Relaxed structures from a DFT study of interstitial Ag at the perfect screw dislocation in ZnS (F-43m)

They can include metastable forms and reference structures, such as a clean host or a free molecule. Learned potentials proposed many of the starting structures, and made any amorphous part.

The defect in the dipole's cell (AgS288Zn288, charge +2, net moment 0.9 μB), relaxed in r2SCAN:
577
Lattice="20.1315 -18.6379 1.9058 19.5898 18.6379 -1.9058 0 0 15.2456" pbc="T T T"
S 13.946 11.979 -0.78
Zn 13.944 9.641 -0.743
Zn 27.159 9.787 -0.7
S 18.361 8.897 -0.569
S 24.966 8.985 -0.564
S 22.764 5.845 -0.472
Zn 18.353 6.565 -0.51
Zn 24.945 6.662 -0.549
Zn 20.553 9.697 -0.514
S 20.555 12.028 -0.454
Zn 16.144 12.754 -0.549
Zn 22.747 12.833 -0.456
S 16.122 15.09 -0.397
Zn 22.754 3.521 -0.334
S 22.716 15.161 -0.266
Zn 18.316 15.887 -0.262
S 1.922 -0.391 0.086
Zn 37.261 0.354 0.078
Zn 4.095 0.43 0.172
Zn 25.134 -2.705 0.335
Zn 11.926 -2.741 0.402
S 8.489 -0.345 0.386
S 4.036 2.749 0.426
S 29.624 -3.467 0.579
Zn 6.226 3.532 0.611
Zn 32.747 3.472 0.681
S 6.22 5.859 0.667
Zn 29.628 -5.833 0.772
S 32.702 5.793 0.801
Zn 8.428 6.592 0.893
Zn 10.623 9.679 0.943
Zn 9.791 -5.748 1.13
S 10.659 2.675 1.073
S 30.459 2.874 1.13
S 12.85 5.771 1.125
Zn 31.822 -2.927 1.234
Zn 10.649 0.35 1.164
Zn 28.24 6.699 1.154
S 15.055 8.867 1.177
S 28.266 9.012 1.187
S 7.583 -6.526 1.313
Zn 12.866 3.434 1.284
Zn 15.052 6.535 1.275
Zn 17.25 9.656 1.326
S 9.811 -3.42 1.355
S 19.465 5.804 1.408
S 26.058 5.891 1.353
Zn 21.651 6.611 1.429
S 21.663 8.939 1.391
Zn 23.852 9.747 1.352
S 17.253 11.99 1.355
S 23.86 12.076 1.435
S 17.282 2.67 1.475
Zn 26.023 3.577 1.483
Zn 19.447 12.787 1.456
Zn 5.31 -2.658 1.6
S 15.131 -0.465 1.589
Zn 30.149 0.705 1.57
S 23.865 2.742 1.585
Zn 19.466 3.475 1.551
S 19.422 15.117 1.627
Zn 17.311 0.342 1.697
Zn 21.608 15.93 1.661
S 21.718 -0.399 1.826
S 28.202 -0.36 1.866
Zn 23.879 0.42 1.852
S 31.889 -0.629 2.017
S 38.364 -0.429 1.954
Zn 34.026 0.35 2.027
Zn 0.825 0.391 2.004
S 19.652 -3.524 2.087
Zn 15.255 -2.769 2.088
Zn 21.831 -2.723 2.124
S 5.196 -0.354 2.059
S 17.561 -15.969 2.335
Zn 19.763 -15.16 2.293
Zn 19.694 -5.85 2.303
S 13.084 -3.559 2.315
S 26.272 -3.469 2.281
Zn 7.362 0.452 2.292
S 19.736 -12.833 2.418
Zn 21.935 -12.036 2.436
S 21.927 -9.705 2.429
Zn 17.517 -8.972 2.448
S 17.506 -6.646 2.354
S 24.113 -6.586 2.379
Zn 28.464 -2.708 2.411
Zn 15.33 -12.079 2.527
Zn 24.124 -8.921 2.501
Zn 26.309 -5.815 2.494
S 33.837 2.64 2.522
S 7.34 2.766 2.527
S 15.317 -9.756 2.58
Zn 13.103 -5.869 2.556
S 28.55 -9.707 2.689
S 30.752 -6.615 2.713
Zn 31.601 6.609 2.748
S 9.537 5.804 2.828
Zn 10.893 -8.895 2.882
Zn 9.542 3.469 2.934
S 11.735 8.891 2.875
S 10.897 -6.568 2.991
Zn 32.981 -5.963 3.043
S 29.366 5.926 3.035
Zn 11.743 6.554 3.005
S 13.968 11.929 3.047
S 33.005 -3.639 3.116
Zn 29.29 3.638 3.084
Zn 13.952 9.604 3.076
Zn 27.157 9.788 3.115
Zn 6.466 -5.764 3.245
S 11.817 -0.523 3.219
S 13.971 2.643 3.223
S 16.16 5.766 3.202
S 18.358 8.897 3.24
S 24.964 8.986 3.249
S 22.763 5.846 3.34
Zn 18.351 6.565 3.3
Zn 24.943 6.663 3.264
Zn 20.55 9.698 3.296
Zn 16.155 12.736 3.265
Zn 35.179 -2.794 3.438
Zn 8.605 -2.613 3.404
Zn 13.988 0.304 3.444
S 27.149 2.787 3.39
Zn 16.164 3.434 3.355
S 20.554 12.029 3.357
Zn 22.745 12.835 3.355
S 16.151 15.066 3.422
S 6.432 -3.433 3.465
S 20.579 2.707 3.476
Zn 22.753 3.522 3.479
S 22.717 15.163 3.545
S 18.434 -0.429 3.637
Zn 18.333 15.883 3.552
Zn 20.608 0.381 3.706
Zn 27.106 0.483 3.745
S 24.984 -0.378 3.787
S 35.142 -0.477 3.853
S 1.929 -0.388 3.885
Zn 37.309 0.357 3.897
S 16.365 -3.551 4.013
Zn 18.541 -2.747 3.971
Zn 4.102 0.432 3.977
S 22.953 -3.494 4.058
Zn 25.134 -2.705 4.148
S 20.87 -15.927 4.184
Zn 23.061 -15.122 4.241
S 20.804 -6.616 4.221
Zn 11.925 -2.742 4.214
S 8.49 -0.345 4.196
S 4.038 2.75 4.235
Zn 16.461 -15.188 4.277
S 23.043 -12.795 4.343
Zn 18.632 -12.068 4.332
Zn 20.818 -8.946 4.328
Zn 16.401 -5.872 4.256
Zn 22.994 -5.826 4.264
S 16.428 -12.863 4.414
S 18.622 -9.74 4.351
S 25.238 -9.681 4.422
S 27.435 -6.58 4.424
S 29.644 -3.461 4.373
Zn 6.228 3.533 4.421
Zn 25.242 -12.014 4.465
Zn 14.215 -8.973 4.5
S 14.211 -6.653 4.45
Zn 32.746 3.464 4.503
S 6.22 5.86 4.478
Zn 27.443 -8.924 4.569
Zn 29.638 -5.82 4.579
S 32.702 5.789 4.617
Zn 8.429 6.593 4.704
S 12.001 -9.706 4.754
Zn 10.624 9.679 4.751
Zn 9.79 -5.748 4.942
S 10.659 2.674 4.884
S 30.468 2.835 4.932
S 12.849 5.768 4.939
Zn 31.856 -2.843 4.964
Zn 10.649 0.349 4.975
Zn 28.243 6.693 4.965
S 15.06 8.855 5.002
S 28.267 9.007 4.997
S 7.582 -6.525 5.126
Zn 12.866 3.432 5.096
Zn 15.054 6.525 5.092
Zn 17.253 9.648 5.141
S 9.81 -3.42 5.167
S 19.463 5.805 5.22
S 26.059 5.889 5.163
Zn 21.649 6.612 5.24
S 21.66 8.941 5.203
Zn 23.85 9.749 5.164
S 17.259 11.98 5.175
S 23.857 12.078 5.247
Zn 30.234 0.639 5.335
S 17.28 2.672 5.287
Zn 26.027 3.575 5.295
Zn 19.45 12.784 5.271
Zn 5.31 -2.656 5.412
S 15.13 -0.465 5.401
S 23.867 2.742 5.397
Zn 19.464 3.476 5.362
S 19.43 15.113 5.445
Zn 17.309 0.343 5.509
Zn 21.613 15.931 5.475
S 31.996 -0.634 5.608
S 21.723 -0.398 5.639
S 28.246 -0.359 5.677
Zn 23.885 0.42 5.667
S 38.411 -0.432 5.766
Zn 34.063 0.337 5.807
Zn 0.857 0.396 5.815
S 19.653 -3.523 5.898
Zn 15.254 -2.769 5.9
Zn 21.832 -2.722 5.936
S 5.199 -0.352 5.868
Zn 19.768 -15.156 6.108
Zn 19.694 -5.85 6.114
S 13.083 -3.559 6.126
S 26.282 -3.468 6.088
Zn 7.365 0.453 6.103
S 17.572 -15.967 6.15
S 19.739 -12.829 6.23
Zn 21.937 -12.033 6.247
S 21.929 -9.703 6.24
S 17.506 -6.646 6.166
S 24.116 -6.584 6.189
Zn 28.479 -2.71 6.201
Zn 15.328 -12.081 6.341
Zn 17.517 -8.972 6.26
Zn 24.126 -8.919 6.312
Zn 26.312 -5.814 6.3
S 33.845 2.632 6.339
S 7.342 2.768 6.338
S 15.317 -9.757 6.392
Zn 13.103 -5.87 6.367
S 28.551 -9.708 6.499
S 30.755 -6.618 6.52
S 9.538 5.807 6.639
Zn 31.6 6.608 6.559
Zn 10.893 -8.897 6.693
Zn 9.544 3.472 6.745
S 11.734 8.895 6.687
S 10.897 -6.57 6.802
Zn 32.986 -5.964 6.837
S 29.369 5.91 6.842
Zn 11.743 6.558 6.816
S 33.016 -3.652 6.875
Zn 29.305 3.616 6.882
Zn 13.95 9.612 6.89
Zn 27.157 9.787 6.923
S 13.963 11.939 6.859
S 11.815 -0.523 7.032
S 13.97 2.643 7.036
S 16.161 5.766 7.02
Zn 6.464 -5.762 7.058
S 22.762 5.847 7.149
Zn 18.352 6.563 7.115
Zn 24.942 6.662 7.073
S 18.359 8.895 7.058
S 24.964 8.986 7.058
Zn 20.551 9.697 7.111
Zn 16.153 12.734 7.076
Zn 35.175 -2.801 7.234
Zn 8.602 -2.612 7.217
S 27.156 2.782 7.199
Zn 16.163 3.434 7.17
S 20.553 12.028 7.174
Zn 22.744 12.835 7.17
S 16.15 15.064 7.229
S 6.429 -3.431 7.279
Zn 13.987 0.304 7.256
S 20.578 2.707 7.286
Zn 22.753 3.522 7.288
S 18.433 -0.429 7.447
S 22.714 15.163 7.363
Zn 18.332 15.881 7.362
Zn 20.606 0.381 7.515
Zn 27.129 0.478 7.547
S 35.194 -0.482 7.632
S 25.002 -0.378 7.598
S 1.944 -0.387 7.702
Zn 37.344 0.356 7.696
S 16.365 -3.551 7.824
Zn 18.541 -2.747 7.782
Zn 4.113 0.434 7.791
S 22.958 -3.492 7.868
S 20.88 -15.923 7.995
S 20.806 -6.614 8.031
Zn 11.924 -2.742 8.025
Zn 25.141 -2.706 7.954
S 8.487 -0.344 8.009
S 4.044 2.753 8.047
Zn 16.462 -15.191 8.091
Zn 23.068 -15.118 8.052
Zn 18.633 -12.067 8.144
Zn 20.818 -8.945 8.139
Zn 16.401 -5.872 8.068
Zn 22.996 -5.825 8.074
S 16.43 -12.864 8.227
S 23.046 -12.791 8.155
S 18.623 -9.739 8.162
S 25.238 -9.68 8.233
S 27.432 -6.583 8.233
S 29.635 -3.471 8.177
Zn 6.232 3.536 8.233
Zn 25.244 -12.012 8.276
Zn 14.214 -8.974 8.312
S 14.21 -6.653 8.262
Zn 32.745 3.463 8.307
S 6.223 5.863 8.29
Zn 27.443 -8.925 8.378
Zn 29.636 -5.826 8.381
S 32.701 5.789 8.429
Zn 8.431 6.596 8.515
S 12.001 -9.707 8.565
Zn 10.625 9.685 8.562
Zn 31.859 -2.876 8.704
S 10.659 2.677 8.696
Zn 9.79 -5.748 8.752
Zn 10.648 0.351 8.787
S 30.464 2.845 8.76
S 12.849 5.773 8.751
Zn 28.243 6.69 8.766
S 15.055 8.868 8.819
S 28.267 9.005 8.804
S 7.582 -6.525 8.936
Zn 12.866 3.435 8.908
Zn 15.052 6.535 8.906
S 9.809 -3.42 8.978
S 32.03 -0.6 8.954
S 19.465 5.804 9.033
S 26.059 5.888 8.971
S 21.662 8.94 9.015
Zn 17.252 9.653 8.956
Zn 23.852 9.748 8.975
S 17.252 11.986 8.993
Zn 30.228 0.637 9.115
S 17.281 2.671 9.1
Zn 26.027 3.573 9.098
Zn 21.65 6.611 9.052
S 23.859 12.076 9.059
Zn 19.445 12.785 9.086
Zn 5.307 -2.655 9.227
S 15.13 -0.465 9.212
S 23.867 2.741 9.204
Zn 19.464 3.475 9.174
Zn 17.309 0.343 9.32
S 19.417 15.114 9.265
Zn 21.602 15.93 9.292
S 21.722 -0.399 9.446
S 28.257 -0.36 9.507
Zn 34.047 0.331 9.549
Zn 23.883 0.42 9.468
S 38.424 -0.434 9.578
Zn 0.867 0.396 9.628
S 19.654 -3.523 9.709
Zn 15.254 -2.769 9.711
Zn 21.834 -2.723 9.746
S 5.196 -0.351 9.688
Zn 19.775 -15.153 9.918
Zn 19.694 -5.85 9.925
S 13.083 -3.558 9.937
S 26.282 -3.469 9.9
Zn 7.363 0.454 9.918
S 17.583 -15.968 9.961
S 19.742 -12.828 10.041
S 17.506 -6.646 9.977
S 24.116 -6.583 10
Zn 28.478 -2.713 10.006
Zn 21.939 -12.032 10.059
S 21.93 -9.702 10.052
Zn 17.517 -8.972 10.071
Zn 24.127 -8.918 10.123
Zn 26.312 -5.814 10.11
S 33.84 2.621 10.144
Zn 15.327 -12.082 10.151
S 15.317 -9.757 10.203
Zn 13.102 -5.869 10.178
S 7.342 2.769 10.151
S 28.552 -9.704 10.31
S 30.75 -6.609 10.331
Zn 31.596 6.613 10.366
Zn 10.892 -8.896 10.502
S 9.54 5.81 10.451
S 11.734 8.905 10.499
S 10.897 -6.569 10.612
Zn 32.974 -5.936 10.637
Zn 9.544 3.474 10.557
Zn 11.744 6.565 10.628
S 32.994 -3.61 10.656
Zn 29.292 3.634 10.688
S 29.364 5.926 10.652
Zn 13.943 9.641 10.702
Zn 27.159 9.785 10.732
S 13.943 11.979 10.673
S 11.815 -0.522 10.843
S 13.971 2.645 10.847
S 16.162 5.768 10.83
Zn 6.465 -5.763 10.868
Zn 18.353 6.564 10.927
Zn 24.945 6.661 10.883
S 18.361 8.896 10.869
S 24.966 8.985 10.869
Zn 20.553 9.696 10.922
Zn 16.144 12.747 10.89
Zn 35.17 -2.81 11.031
Zn 8.603 -2.612 11.028
S 27.149 2.786 11.009
Zn 16.164 3.435 10.981
S 22.764 5.846 10.961
S 20.554 12.027 10.985
Zn 22.746 12.833 10.98
S 16.117 15.082 11.05
S 6.43 -3.432 11.09
Zn 13.987 0.305 11.068
S 20.579 2.706 11.097
Zn 22.753 3.521 11.097
S 22.714 15.161 11.173
Zn 18.309 15.884 11.178
S 18.433 -0.43 11.258
Zn 20.606 0.38 11.324
Zn 27.104 0.483 11.349
S 35.184 -0.479 11.393
S 24.987 -0.38 11.404
S 1.928 -0.389 11.529
Zn 37.346 0.36 11.49
S 16.365 -3.551 11.635
Zn 18.541 -2.748 11.593
Zn 4.1 0.432 11.61
S 22.957 -3.494 11.68
S 20.884 -15.923 11.807
S 20.805 -6.615 11.843
Zn 11.925 -2.741 11.836
Zn 25.14 -2.707 11.765
S 8.488 -0.344 11.822
Zn 16.458 -15.196 11.893
Zn 23.072 -15.117 11.864
Zn 16.401 -5.872 11.879
Zn 22.995 -5.826 11.886
S 4.041 2.751 11.861
S 16.429 -12.868 12.036
S 23.048 -12.79 11.966
Zn 18.631 -12.069 11.954
S 18.622 -9.74 11.973
S 25.239 -9.679 12.045
Zn 20.818 -8.946 11.951
S 27.43 -6.581 12.046
S 29.624 -3.466 11.994
Zn 6.23 3.536 12.046
Zn 25.246 -12.011 12.088
Zn 14.214 -8.972 12.122
S 14.211 -6.651 12.072
Zn 32.737 3.476 12.1
S 6.223 5.863 12.102
Zn 27.443 -8.924 12.191
Zn 29.632 -5.826 12.196
S 32.699 5.797 12.236
Zn 8.431 6.598 12.328
S 12 -9.702 12.376
Zn 10.626 9.691 12.376
Zn 31.834 -2.848 12.485
S 31.991 -0.499 12.507
S 10.66 2.677 12.508
Zn 9.791 -5.748 12.564
Zn 10.648 0.351 12.599
S 30.45 2.885 12.574
S 12.85 5.775 12.561
Zn 28.242 6.696 12.581
S 15.055 8.874 12.62
S 28.267 9.01 12.618
S 7.583 -6.527 12.746
Zn 12.867 3.437 12.719
Zn 15.052 6.54 12.714
S 9.81 -3.42 12.789
S 19.466 5.803 12.843
S 26.059 5.89 12.784
S 21.664 8.938 12.826
Zn 17.252 9.657 12.765
Zn 23.854 9.746 12.786
S 17.251 11.991 12.798
Zn 30.14 0.69 12.892
S 17.282 2.67 12.91
Zn 26.023 3.576 12.91
Zn 21.652 6.61 12.863
S 23.861 12.075 12.869
Zn 19.446 12.786 12.894
Zn 5.308 -2.657 13.037
S 15.131 -0.465 13.023
S 23.864 2.741 13.016
Zn 19.466 3.474 12.985
Zn 17.311 0.342 13.131
S 19.415 15.116 13.068
Zn 21.602 15.928 13.099
S 21.717 -0.4 13.257
S 28.218 -0.366 13.312
Zn 23.876 0.42 13.28
Zn 34.105 0.388 13.277
S 38.366 -0.432 13.408
Zn 0.826 0.39 13.449
S 19.653 -3.524 13.52
Zn 15.254 -2.769 13.522
S 5.195 -0.354 13.499
Zn 21.832 -2.723 13.557
Zn 19.775 -15.153 13.726
Zn 19.694 -5.85 13.736
S 13.084 -3.558 13.749
S 26.277 -3.47 13.716
Zn 7.361 0.453 13.729
S 17.579 -15.967 13.767
S 17.506 -6.646 13.788
S 24.114 -6.585 13.812
Zn 28.469 -2.717 13.828
S 19.741 -12.828 13.851
Zn 21.939 -12.033 13.87
S 21.929 -9.703 13.863
Zn 17.517 -8.972 13.882
Zn 24.126 -8.92 13.935
Zn 26.31 -5.817 13.924
S 33.838 2.638 13.938
Zn 15.327 -12.079 13.958
S 15.317 -9.755 14.013
Zn 13.103 -5.869 13.99
S 7.341 2.768 13.963
S 28.553 -9.701 14.123
S 30.747 -6.599 14.146
Zn 31.596 6.614 14.179
Zn 10.892 -8.894 14.315
S 9.539 5.809 14.262
S 11.735 8.903 14.309
S 10.897 -6.568 14.425
Zn 9.543 3.473 14.368
Zn 11.744 6.563 14.439
Zn 32.958 -5.89 14.457
S 32.934 -3.531 14.505
Zn 29.281 3.645 14.511
S 29.362 5.934 14.47
S 16.162 5.768 14.636
Zn 6.467 -5.765 14.679
S 11.816 -0.522 14.654
S 13.971 2.644 14.657
Zn 8.604 -2.613 14.838
S 27.143 2.79 14.823
Zn 16.164 3.435 14.79
S 6.432 -3.434 14.899
Zn 35.144 -2.782 14.858
Ag 31.858 -0.518 14.883
Zn 13.988 0.304 14.879
S 20.579 2.706 14.909
S 18.433 -0.43 15.07
Zn 20.607 0.38 15.138
S 35.049 -0.45 15.25
S 24.976 -0.379 15.215
Zn 27.093 0.49 15.169
S 16.365 -3.552 15.447
Zn 18.541 -2.748 15.404
S 22.953 -3.495 15.492
S 20.872 -15.927 15.619
Zn 16.466 -15.183 15.701
Zn 23.063 -15.122 15.675
S 20.804 -6.615 15.655
Zn 16.401 -5.872 15.69
Zn 22.994 -5.827 15.698
S 16.429 -12.861 15.845
S 23.044 -12.795 15.778
Zn 18.633 -12.067 15.765
S 18.622 -9.739 15.785
Zn 20.818 -8.946 15.762
Zn 25.242 -12.014 15.899
S 25.237 -9.682 15.857
Zn 14.214 -8.972 15.934
S 14.211 -6.652 15.884
S 27.428 -6.583 15.861
Zn 27.441 -8.927 16.003
S 12.001 -9.702 16.188
